{"formula": "kesterite-type copper zinc tin sulphide", "xc": "HSE", "calculated minimum direct energy gap [eV]": 1.43, "D_calc [g/cm^3]": 4.51, "energy above the convex hull of competing phases [meV per atom]": -19, "observed": "density = 4.6 g/cm³ (kesterite, X-ray density from cell and atomic weights, approximate)"}
{"formula": "As5 Sc6 Te1", "sg": "C2/m, monoclinic", "case": "gap: HSE06, wavelength: 365, period: 100, width: 30, height: 150", "xc": "Meep, on PBEsol", "polarization extinction ratio (PER) of the wire grid at 365 nm [dB]": 31.4, "TM transmittance of the wire-grid polarizer at 365 nm [%]": 65}
{"formula": "calcite-type ScBO3", "sg": "R-3c", "xc": "DD-RSH-CAM", "calculated E_g [eV]": 8.38}
{"formula": "NiSbAs", "sg": "P213", "xc": "r²SCAN+rVV10", "D_calc [g/cm^3]": 7.90, "energy above the convex hull of competing phases [meV per atom]": 31, "cohesive energy per atom [eV atom⁻¹]": 3.81, "electronic density of states at the Fermi level N(E_F) [per eV per atom]": 0.26}
{"formula": "delta-niobium(III) nitride", "xc": "r²SCAN, for the best-conducting or the mean polarisation", "remark": "above a zero of ε1 at 3.73 eV that is too damped to count", "ħω_p of the lowest plasmon (most conductive polarisation or polarisation average) [eV]": 16.24}
{"formula": "calcium metagermanate", "sg": "I41/a, tetragonal", "xc": "r²SCAN", "phonon MFP at 50% of cumulative κ_L at 300 K from the Boltzmann transport equation with r2SCAN [nm]": 49.3, "Tr(κ_L)/3 of the isotopically pure material at 300 K (BTE, r2SCAN functional) [W m⁻¹ K⁻¹]": 4.80, "four-phonon (4ph) share of scattering among the phonons responsible for heat transport at 300 K from the Peierls–Boltzmann equation in r2SCAN [%]": 4.1}
{"formula": "Cu2 S2 Se2 Sn1 Zn1", "sg": "Fmm2, orthorhombic", "xc": "r²SCAN", "magnetic moment [Bohr magnetons per atom]": 0.00}
{"formula": "manganomanganic oxide", "sg": "I41/amd, tetragonal", "case": "gap: HSE06, wavelength: 193, thickness: 500", "xc": "an independent-particle absorption spectrum (r²SCAN+U, shifted to HSE06's gap)", "calculated absorption onset offset E_onset − E_g [eV]": 0.04, "optical constant n at 193 nm": 2.07, "birefringence (λ = 193 nm)": 0.237, "observed": "refractive index = 2.46, size of the birefringence = 0.31 (hausmannite, at 589 nm)"}
{"formula": "LaScCd", "sg": "P4/nmm", "xc": "r²SCAN", "D_calc [g/cm^3]": 5.58, "energy above the convex hull of competing phases [meV per atom]": 48, "electronic density of states at the Fermi level N(E_F) [per eV per atom]": 0.83}
{"formula": "SrCu5P3", "sg": "Cmcm", "case": "(131) surface", "xc": "r²SCAN", "surface energy [J/m^2]": 0.91}
{"formula": "Hg4 Mg1 Se5", "sg": "I-4m2, tetragonal", "xc": "HSE", "calculated E_g [eV]": 0.41}
{"formula": "Li2CrF6", "sg": "P42/mnm", "xc": "r²SCAN+U", "heat of formation [eV atom⁻¹]": -2.95}